Computed values

AlAgCo2 [No. 156], (11-20) slab, 8.1 Å film by PET-OMat-S (machine-learned potential) -> surface energy 1.20 J/m²
In5ZnMg4 [No. 123], (101) slab, 9.4 Å film by HISS -> work function 3.93 eV
Ga3InN2As2 [No. 8], (010) slab, 5.4 Å film by r2SCAN+D3(BJ) -> ionization energy 5.11 eV
RbCaVI6 [P312] by DFT-r2SCAN -> density of states within about 0.4 eV of the Fermi level 0.419 states/eV per atom, spin polarisation near the Fermi level 93.63 %, largest spin moment on one atom 2.080 μB